Simulation summary

## CsFeF6 (R-3m, rhombohedral), at the lattice parameters of CsOsF6
rSCAN results
net moment: 0.4 μB/atom

## CrFe4Ni (F-43m, cubic)
PBEsol results
remark: doubtful
net moment: 0.9 μB/atom

## Pr2AlNiO6 (R-3)
HSE12s results
net moment: 0.5 μB/atom

## TiNiCo5 (P4/mmm), on the lattice of TiNiPt5
r2SCAN results
remark: doubtful
net moment: 1.3 μB/atom